Simulation summary

Formula; Symmetry; Method; Theoretical energy band gap [eV]
Tl3CrSn2Te6; C2/m; HSE06; 0.0